DFT results

1. Rh(CH2CHCH2)(CO)2(ads) → Rh(CH2CHCH)(CO)2(ads) + H(ads) on Rh(211) at a NH precoverage of 7.5 nm⁻², supercell area of 1.07 nm²: harmonic transition-state theory on r2SCAN+rVV10//rev-vdW-DF2 (remark: the same calculation in rev-vdW-DF2 missed its lab check on clean surfaces' barriers; the layer rearranges into a higher form than its reference, and a lower one may exist; the slab's lower magnetic state isn't used; may be too fast, as any rise to the separated fragments isn't counted) log10 of the forward rate constant in s⁻¹ (200 °C) 2.3, log10 of the forward rate constant in s⁻¹ (300 °C) 4.2, log10 of the forward rate constant in s⁻¹ (400 °C) 5.4, log10 of the reaction probability per collision from the gas (300 °C, if the layer doesn't block it) 0.0
2. orthorhombic TiSi2 (Cmcm), vacancy-mediated Si self-diffusion, self-diffusion, b > c > a: PBEsol on r2SCAN geometries (remark: not checked against measurements; activation energies built on it missed their lab check) migration barrier (within the (010) plane) 0.71 eV, upper bound on the migration barrier (in all three dimensions) 1.70 eV
3. (100) face of bare copper, ordered monolayer of the thiol C7H8S (R-SH → RS* + ½ H2, R = benzyl), areal density 3.94 nm⁻², 2-molecule supercell: BEEF-vdW on rev-vdW-DF2 geometries (remark: this kind of calculation missed its lab check; without the metal adatoms that real thiolates bind; such changes were mostly too negative) change in work function on coating -1.26 eV
4. clean (0001) surface of ruthenium, band of the antisymmetric C-H stretch of CH3 bonded to N (the 3rd highest in wavenumber of 3 such; one mode per cell) at the reacting site after the step Ta(NMe2)5 → Ta(NMe2)4* + NMe2*, 1.0 nm² surface cell: GGA-PBEsol (remark: another conformer than in r2SCAN+rVV10; the product may have lower forms) mean length of the stretching bonds 1.115 Å
5. reaction Ir(EtCp)(cod)* → Ir(EtCp)* + cod* on Ir(211) precovered with 7.7 NH per nm², 1.82 nm² cell, cod: 1,5-cyclooctadiene: r2SCAN+rVV10//rev-vdW-DF2 (remark: the same calculation in rev-vdW-DF2 missed its lab check on clean surfaces' barriers; the path may rise further; only an estimate, as no saddle converged) energy of the transition state relative to the gas-phase reactant 1.13 eV
6. wz-CdS (P6_3mc) with 1.39% I substitution on the S sublattice, 2.8×10²⁰ cm⁻³, regular array of uncharged dopant atoms, r2SCAN+rVV10-optimized cell of the undoped host, spin-orbit effects omitted: r²SCAN (remark: the same calculation in HSE06 missed its lab check) optical effective mass along c (undoped host with as many electrons in rigid bands) 0.287 m_e, optical effective mass perpendicular to c (undoped host with as many electrons in rigid bands) 0.314 m_e
7. substitutionally Ce-doped MgZnO2 (Pmc21, 6.25% of Zn sites, 1.3×10²¹ cm⁻³), ordered alloy, neutral dopants in a periodic supercell, undoped r2SCAN lattice parameters, without SOC: r²SCAN (remark: not checked against measurements; dopant states pin the Fermi level, so the carrier count is an estimate) band velocity relative to the undoped band's (corrected for the array's band folding, conduction band, at the level that one electron per dopant would reach) 0.92, spectral weight kept by the unfolded band (conduction band, at the level that one electron per dopant would reach) 85 %, share of the band on Ce (conduction band, at the level that one electron per dopant would reach) 12 %, share of the band on the replaced atom before doping (conduction band, at the level that one electron per dopant would reach) 1.9 %
8. MoOCl3(ads) → MoCl3(ads) + O(ads) on Mo(110) at a CO precoverage of 10.7 nm⁻², supercell area of 1.12 nm²: harmonic transition-state theory on r2SCAN+rVV10//rev-vdW-DF2 (remark: the same calculation in rev-vdW-DF2 missed its lab check on clean surfaces' barriers; an adsorbed state may be short-lived; it may split as it lands; the saddle has no imaginary mode on a rigid slab; an earlier saddle may be higher; may be too fast, as any rise to the separated fragments isn't counted) log10 of the forward rate constant in s⁻¹ (200 °C) 12.6, log10 of the forward rate constant in s⁻¹ (300 °C) 12.5, log10 of the forward rate constant in s⁻¹ (400 °C) 12.4
9. the reaction SiHCl3* → SiCl3* + H* on Si-terminated Mo3Si(110) precovered with 8.9 Cl per nm², 1.35 nm² cell: harmonic transition-state theory on r2SCAN+rVV10//rev-vdW-DF2 (remark: the same calculation in rev-vdW-DF2 missed its lab check on clean surfaces' barriers; the layer rearranges into a higher form than its reference, and a lower one may exist; DFT didn't follow the whole path; may be too fast, as any rise to the separated fragments isn't counted) log10 of the forward rate constant in s⁻¹ (200 °C) -18.0, log10 of the forward rate constant in s⁻¹ (300 °C) -12.9, log10 of the forward rate constant in s⁻¹ (400 °C) -9.3, log10 of the reaction probability per collision from the gas (300 °C, if the layer doesn't block it) -25.7
10. an O vacancy near the interface of orthorhombic Hf0.5Zr0.5O2(100) on amorphous Al2O3, 1.9 Å into the amorphous Al2O3 from interface 2, at a site bonded to 3 Al: HSE06 (remark: one site in one model; this method missed its lab check) isotropic Al-27 hyperfine coupling of the atom with the most spin (charge state +1) 635.1 MHz
11. a-GaZnO (Ga:Zn = 5:1), O atom (bonded to 3 Ga; 3.27 Å from the defect) at an O vacancy holding one H (charge -1; as H on metal; the missing O was bonded to 2 Ga and 1 Zn; nearest metals Ga at 1.6 Å, Ga at 1.6 Å, Zn at 2.3 Å, Ga at 2.9 Å and Ga at 3.1 Å): r²SCAN (remark: such values missed their lab check; a learned potential made the glass; metals trap two of the electrons) quadrupole coupling C_Q of ¹⁷O 5.58 MHz, field-gradient asymmetry η 0.55
12. amorphous In-Ga-Zn-O (In:Ga:Zn = 5:1:3), O atom (neighbours Zn at 2.02 Å (which has 4 O), In at 2.04 Å (4 O), Zn at 2.13 Å (4 O), In at 2.23 Å (6 O); 2.51 Å from the defect) at an O vacancy (charge +2; the missing O was bonded to 2 In and 2 Zn; nearest metals In at 2.1 Å, Zn at 2.2 Å, In at 2.6 Å, Zn at 2.8 Å and In at 3.4 Å): r²SCAN (remark: not checked against measurements; a learned potential made the glass; without the cell's charged background, about 0.2 eV higher per unit of positive charge; with the core hole its sign may differ) initial-state O 1s binding-energy shift (relative to its element's mean in the defect-free film) 0.81 eV, initial-state O 1s binding-energy shift (relative to the same atom without the defect) 0.73 eV